Compound, Space group, System, Theory, Remark, Result
Si, Fd-3m, "interstitial S at the Frank partial of interstitial type, Burgers vector 1/3⟨111⟩, line along ⟨110⟩, fault plane (111), core structure: 5/7 ring, with every atom fourfold, one defect per 15.4 Å of line", DFT-r2SCAN, this method missed its lab check, "Eb to the dislocation (Eb > 0 attractive), EF − E_VBM = 0.16 eV 2.22 eV; Eb to the dislocation (Eb > 0 attractive), EF − E_VBM = 0.42 eV 2.22 eV"
germanium (Ge), "Fd-3m, No. 227", "substitutional Si on the Ge site at the 30° Shockley partial dislocation, Burgers vector 1/6⟨112⟩, line along ⟨110⟩, glide plane (111), core structure: glide set, with its core atoms paired along the line, one defect per 16.1 Å of line", HSE06 on r2SCAN geometries, the same calculation in r2SCAN missed its lab check in Si; an electronic state is unsure, binding energy to the dislocation in charge state 0 (positive = attractive) 0.06 eV